First-principles data

Formula & Symmetry & System & Functional & Remark & Result \\
\hline
LiRhAl$_2$ & Fm$\bar{3}$m & r2SCAN structure & HSE & - & mean Fermi velocity 10.6 ×10⁵ m/s \\
CH$_3$C(CH$_3$)NCCHN on the mixed cobalt/silicon-terminated CoSi (100) surface & - & - & optB88-vdW//rev-vdW-DF2 & the same calculation in rev-vdW-DF2 missed its lab check & formation energy (against CH4(g), NH3(g) and H2(g)) 5.31 eV \\
gaseous Al(MeCp) & - & 10 Pa in 100 Pa of N2 & unimolecular rate theory on ωB97M-V//PBE0-D3(BJ) & this method missed its lab check on main-group rates & log10 of an upper bound on the total one-step unimolecular decomposition rate in s⁻¹ (100 °C) -37.3; log10 of an upper bound on the total one-step unimolecular decomposition rate in s⁻¹ (200 °C) -25.7; log10 of an upper bound on the total one-step unimolecular decomposition rate in s⁻¹ (300 °C) -18.2; log10 of an upper bound on the total one-step unimolecular decomposition rate in s⁻¹ (400 °C) -12.9; temperature at which an upper bound on the total one-step unimolecular decomposition rate reaches 0.01 s⁻¹ 780 °C \\
W atom occupying an Ta site in amorphous Ta$_4$N$_5$ & - & mean over sites & RPBE on r2SCAN geometries & not checked against measurements; a learned potential made the glass; some hops don't start from their lowest state; sites were chosen for an easy hop of the host's atom & binding energy to a neighbouring Ta vacancy (positive if they attract) -0.18 eV; barrier to hop into a neighbouring Ta vacancy 1.13 eV; activation energy of the vacancy hop relative to Ta's own (barrier difference less binding) 0.36 eV \\
the reaction SiCl3OC(CH3)(CHC(CH3)(O))* → acac* + SiCl3* on Si-terminated IrSi(011) (axes b < a < c) & - & acac: acetylacetonate & RPBE//rev-vdW-DF2 & not checked against measurements; a lower, chelated state may have been missed & reaction energy (each species adsorbed separately) -0.37 eV \\
SiHCl$_3$* → SiCl$_3$* + H* step on ruthenium/silicon-terminated CsCl-type RuSi(110) & - & - & RPBE//rev-vdW-DF2 & the path may rise further; it probably has a faster way to split; only an estimate, as no saddle converged; the reactant is unbound in this method, so this means little; the top lies below the separated reactants or products & activation barrier from the adsorbed reactant -0.16 eV \\
amorphous-phase InGaZnO$_4$ & - & O atom (bonded to 1 In and 2 Zn; to 1 In and 3 Zn without the defect; 1.88 Å from the defect) at interstitial H (charge +1; as a hydroxyl; nearest metals Zn at 2.4 Å, Zn at 2.5 Å, Zn at 2.6 Å, In at 2.7 Å and Zn at 2.9 Å) & LAK on r2SCAN geometries & such values missed their lab check; a learned potential made the glass; includes a lasting rearrangement of the glass & quadrupole coupling C_Q of ¹⁷O 2.65 MHz \\
transition state of the gas-phase silylation SiH2Cl2 + SiH2Cl2 → SiHCl2SiHCl2 + H2 & - & singlet path & ωB97X-D3(BJ) & - & magnitude of the imaginary frequency 1391 cm-1; Si-H distance (additional bond between the two reactants) 1.57 Å; Si-H Mayer bond order (additional bond between the two reactants) 0.41; total Hirshfeld charge on the first reactant's atoms -0.04 e \\